DFT results

SiH3N(C(CH3)(NCH3))(CH3) adsorbed on Sc/Si-terminated ScSi(010) (axes c < a < b) by rev-vdW-DF2 (remark: this method missed its lab check on binding energies) -> harmonic free energy of adsorption at 10 Pa and 200 °C -0.82 eV, harmonic free energy of adsorption at 10 Pa and 300 °C -0.50 eV, harmonic free energy of adsorption at 10 Pa and 400 °C -0.17 eV
CH3CCC(CH3)O adsorbed on the Mo(110) surface by rev-vdW-DF2 (remark: this method missed its lab check on binding energies) -> harmonic free energy of adsorption at 10 Pa and 200 °C -3.40 eV, harmonic free energy of adsorption at 10 Pa and 300 °C -3.08 eV, harmonic free energy of adsorption at 10 Pa and 400 °C -2.76 eV
RuO2 adsorbed on the Ru(10-11) surface by optB88-vdW//rev-vdW-DF2 (remark: the same calculation in rev-vdW-DF2 missed its lab check on binding energies) -> harmonic free energy of adsorption at 10 Pa and 200 °C -4.71 eV, harmonic free energy of adsorption at 10 Pa and 300 °C -4.43 eV, harmonic free energy of adsorption at 10 Pa and 400 °C -4.15 eV
SiH2Cl2 on the mixed cobalt/silicon-terminated CoSi (100) surface by RPBE//rev-vdW-DF2 (remark: the same calculation in rev-vdW-DF2 missed its lab check on binding energies; some starts fell apart, so it may be short-lived) -> harmonic free energy of adsorption at 10 Pa and 200 °C 0.55 eV, harmonic free energy of adsorption at 10 Pa and 300 °C 0.81 eV, harmonic free energy of adsorption at 10 Pa and 400 °C 1.07 eV
SiI4/C49-TiSi2(021) (Si-terminated, a < c < b) by rev-vdW-DF2 (remark: this method missed its lab check on binding energies; some starts fell apart, so it may be short-lived) -> harmonic free energy of adsorption at 10 Pa and 200 °C 0.69 eV, harmonic free energy of adsorption at 10 Pa and 300 °C 0.95 eV, harmonic free energy of adsorption at 10 Pa and 400 °C 1.21 eV
SiO adsorbed on Rh(211) by RPBE//rev-vdW-DF2 (remark: the same calculation in rev-vdW-DF2 missed its lab check on binding energies) -> harmonic free energy of adsorption at 10 Pa and 200 °C -2.03 eV, harmonic free energy of adsorption at 10 Pa and 300 °C -1.78 eV, harmonic free energy of adsorption at 10 Pa and 400 °C -1.54 eV
Co(CO)3(NO)/CoSi2(111) (Si-terminated) by optB88-vdW//rev-vdW-DF2 (remark: the same calculation in rev-vdW-DF2 missed its lab check on binding energies) -> harmonic free energy of adsorption at 10 Pa and 200 °C 0.76 eV, harmonic free energy of adsorption at 10 Pa and 300 °C 1.01 eV, harmonic free energy of adsorption at 10 Pa and 400 °C 1.26 eV
Al(iPr-amd)(CH3)2 adsorbed on Cu(111), iPr-amd: N,N'-diisopropylacetamidinate by rev-vdW-DF2 (remark: this method missed its lab check on binding energies) -> harmonic free energy of adsorption at 10 Pa and 200 °C 0.49 eV, harmonic free energy of adsorption at 10 Pa and 300 °C 0.78 eV, harmonic free energy of adsorption at 10 Pa and 400 °C 1.07 eV